HSE06 hybrid DFT run on 2H-S₂W (space group P6₃/mmc), cobalt interstitial defect (Coᵢ) (remark: further charges may be stable) finished: (+1/0) charge transition level above the VBM = 1.22 eV, (+1/0) charge transition level below the CBM = 0.37 eV, (0/-1) charge transition level above the VBM = 1.39 eV, (0/-1) charge transition level below the CBM = 0.20 eV
HSE06 hybrid DFT run on Hf3ZrO8 (space group P-1), interstitial H finished: (+1/-1) charge transition level above the VBM = 3.97 eV, (+1/-1) charge transition level below the CBM = 1.54 eV
r2SCAN+rVV10 with HSE06 band edges run on C6H5K2NaO7 (space group P-1), Cl on O's site, site 2i at 0.41 0.09 0.2 finished: (+1/0) charge transition level above the VBM = 2.98 eV, (+1/0) charge transition level below the CBM = 3.26 eV, (0/-1) charge transition level above the VBM = 4.11 eV, (0/-1) charge transition level below the CBM = 2.13 eV
r2SCAN with HSE06 band edges run on ordered Hf₀.₅Zr₀.₅O₂ (space group P2₁), cerium on the zirconium site (Ce_Zr) finished: (0/-1) charge transition level above the VBM = 3.66 eV, (0/-1) charge transition level below the CBM = 2.05 eV